Simulation summary

- Ti3CTe3 (P21/m, No. 11): r2SCAN Drude plasma frequency 2.12 eV, r.m.s. Fermi speed 3.20 ×10⁵ m/s, ρ_0 × λ 38.6 ×10⁻¹⁶ Ω m², lowest free-carrier plasma energy 0.43 eV, maximum plasma frequency 3.54 eV, electrical resistivity times electron mean free path (ρ·λ) for transport along the best axis 14.6 ×10⁻¹⁶ Ω m²